Computed values

ScWN3 in P21/m, (001) surface, ending in N over W by r²SCAN → outward relaxation of surface N atoms relative to the slab center 0.04 Å
Sr₂Bi₂O₅ in #11, chlorine atom occupying an oxygen lattice site, Wyckoff 4f, x = 0.19, y = 0.51, z = 0.93, most favourable chemical potentials for this defect by r2SCAN with HSE06 band edges → defect formation energy of the +1 charge state for E_F at the valence band edge -0.12 eV, defect formation energy of the 0 charge state for E_F at the valence band edge 2.50 eV, defect formation energy of the -1 charge state for E_F at the valence band edge 5.35 eV
Sr₁₁In₇ (100) in #225, top layer half a layer of Sr, then 4 Sr and 4 In by r²SCAN → electron work function 2.7 eV
chalcopyrite zinc silicon phosphide, phosphorus on the silicon site, at the chemical potential limit most favorable to the defect by r2SCAN with HSE06 band edges → defect formation energy of the +1 charge state for E_F at the valence band edge -0.34 eV, defect formation energy of the 0 charge state for E_F at the valence band edge 1.37 eV, defect formation energy of the -1 charge state for E_F at the valence band edge 3.40 eV
silicon diselenide in #14, boron atom occupying a silicon lattice site, site 4e, (x, y, z) = (0.36, 0.2, 0.36), μ limit with the lowest defect E_form by r2SCAN+rVV10 with HSE06 band edges → defect formation energy of the +1 charge state for E_F at the valence band edge 0.86 eV, defect formation energy of the 0 charge state for E_F at the valence band edge 0.87 eV, defect formation energy of the -1 charge state for E_F at the valence band edge 1.96 eV
In₅Bi in #155 by r²SCAN → formation energy per atom 0.0 eV/atom
HoAu3Al7 in R-3c, (10-11) surface, ending in Al over AuAl by r²SCAN → electron work function 4.2 eV
chalcopyrite BeSnP₂, aluminum atom occupying a beryllium lattice site by HSE06 → donor level (+/0) above E_v 1.61 eV, donor level (+/0) below E_c 0.04 eV